{"formula": "PdAuAl2", "sg": "P-3m1", "xc": "LAK", "enthalpy of formation [eV atom⁻¹]": -0.35}